DFT results

Calculations on In3GaBi4 (I-42m) with SCAN (remark: doubtful: it includes the strain energy of another functional's geometry) yield a ΔE$_{f}$ of -0.1 eV/atom.